First-principles data

cubic NaCl-structured Al₀.₇₅Sc₀.₂₅N with anion-site O (12.5% of anion sites) compensated by cation-site vacancies (4.17% of cation sites), 0 GPa, Al₃₄Sc₁₂N₄₂O₆ quasirandom supercell, single configuration
functional: PBEsol
remark: the same calculation in HSE06 missed its lab check
calculated band gap (counting any defect levels): 1.9 eV

wurtzite Al0.75Sc0.25N with Ga on 16.7% of the cation sites, stress-free, one quasi-random Al28Sc12Ga8N48 cell
functional: HSE06
remark: this method missed its lab check
calculated band gap (counting any defect levels): 4.8 eV

bilayer of WSSe (Se-W-S from the bottom) on MoSSe (Se-Mo-S from the bottom) in AbA CbC stacking, stacking notation starts at the bottom, capitals mark anions, common in-plane lattice imposed on the layers
functional: HSE06 on r2SCAN+rVV10 geometries
remark: not checked against measurements
calculated band gap: 1.1 eV

Ba-doped SrTiO₃ perovskite (1 Ba replacing Sr per 4 f.u.), (001) film at -3% biaxial strain, space group Cmm2
functional: DD-PBE0 on r2SCAN+rVV10 geometries
remark: not checked against measurements; for one orientation of the dopants
calculated band gap: 3.6 eV

rutile TiO2 with 1 Zn for Ti and 2 Sb for Ti in 8 formula units, lowest arrangement found, stress-free, space group Imm2
functional: HSE06 on r2SCAN+rVV10 geometries
remark: not checked against measurements
calculated band gap: 3.7 eV

yttrium-doped zinc blende AlN, 33.3 at.% on the cation sublattice, 0 GPa, Al₃₂Y₁₆N₄₈ quasirandom supercell, single configuration
functional: HSE06 on r2SCAN+rVV10 geometries
remark: this method missed its lab check
calculated band gap (counting any defect levels): 3.7 eV

(In, F) co-doped anatase TiO₂ (1 In_Ti + 1 F_O in 8 f.u.), lowest arrangement found, stress-free, space group Cmm2
functional: DD-PBE0 on r2SCAN+rVV10 geometries
remark: not checked against measurements
calculated band gap: 3.6 eV

anatase TiO2 with 1 Be for Ti and 2 F for O in 16 formula units, lowest arrangement found, stress-free, space group P1
functional: DD-PBE0 on r2SCAN+rVV10 geometries
remark: not checked against measurements
calculated band gap: 3.6 eV